Cu self-diffusion along the Σ13 (431)[-111] symmetric tilt grain boundary in fcc Cu
functional: r2SCAN
remark: this method missed its lab check
vacancy migration barrier along [-111] (Cu vacancy): 0.95 eV
vacancy migration barrier along [2-57] (Cu vacancy): 0.95 eV
Cu SIA migration energy along [-111]: 1.00 eV
Cu SIA migration energy along [2-57]: 1.00 eV

Cu self-diffusion along the coincidence interface of Cu(111) with Mo(110), matched at 10:8 surface cells, rotated by 5.3°, Mo strained by 0.3% and -1.7%
functional: PBEsol
remark: the same calculation in r2SCAN missed its lab check; an idealized interface
vacancy migration barrier along [-101] (Cu vacancy): 0.57 eV
vacancy migration barrier along [1-21] (Cu vacancy): 0.77 eV
Cu SIA migration energy along [-101]: 0.51 eV
Cu SIA migration energy along [1-21]: 0.59 eV